First-principles data

Os at the Fe position (Os_Fe) in Nb2V3Fe (R-3m, no. 166) (substituted fraction x = 1/4) was studied in PBEsol, where its density of electronic states g(E) within roughly 0.4 eV on either side of the Fermi level equals 1.009 states/eV per atom.
Within LDA, PbHg4Se5 (Imm2, no. 44) (remark: doubtful: it includes the strain energy of another functional's geometry) is found to have a ΔHf of -0.22 eV atom⁻¹.
A neutral missing Ga atom (v_Ga) (next to 1 As and 3 P) in Ga6P5As (P2, no. 3) (24-site supercell) was studied in HSE06, where its calculated largest Eg near the Fermi energy equals 1.560 eV and its calculated HOMO-LUMO energy gap ΔEHL equals 0.000 eV.
Fe2CoPdNi2(100) (C2/m, no. 12) (3.8 Å thick film) was studied in PBEsol+DMFT, where its long-time d-shell moment in the paramagnet (maximum over sites) equals 2.771 μB and its maximum equal-time d-shell moment equals 2.905 μB.
Within HSE06, Y3RhGa3Sn2 (P-62m, no. 189) (remark: doubtful: it includes the strain energy of another functional's geometry) is found to have a ΔHf of -0.86 eV atom⁻¹.
The (10-10) surface of YbNiAl (P-62m) (11.4 Å film) was studied in r2SCAN+rVV10 (remark: doubtful: it includes the strain energy of another functional's geometry), where its surface energy σ equals 1.59 J/m2.
A (10-11) slab of aluminium diboride (AlB2) (P6/mmm, no. 191) (6.1 Å thick film) was studied in HISS (remark: doubtful: it includes the strain energy of another functional's geometry), where its surface energy σ equals 1.92 J/m2.
Within PBEsol, W5Ag(010) (Cmmm, no. 65) (13.9 Å thick film) is found to have a density of electronic states g(E) within roughly 0.2 eV on either side of the Fermi level of 1.001 states/eV per atom.
A (100)-oriented film of MnCoSn4 (~10 Å thick, outermost Sn replaced by Al) was studied in PBEsol+DMFT, where its long-time d-shell moment in the paramagnet (maximum over sites) equals 3.015 μB and its maximum equal-time d-shell moment equals 3.253 μB.
Re at the Zr position (Re_Zr) (3-fold site) in hexagonal zirconium(II) oxide (substituted fraction x = 1/18) was studied in PBEsol, where its density of electronic states g(E) within roughly 0.4 eV on either side of the Fermi level equals 0.253 states/eV per atom.
Within r2SCAN, LaPdAg2In4(10-10) (R-3m, no. 166) (5.4 Å thick film) is found to have a density of electronic states g(E) within roughly 0.2 eV on either side of the Fermi level of 0.515 states/eV per atom.
Within r2SCAN, a neutral missing Ir atom (v_Ir) in Ti3Ir2Pd (P4/mmm, no. 123) (24-site supercell) is found to have a density of electronic states g(E) within roughly 0.4 eV on either side of the Fermi level of 0.933 states/eV per atom.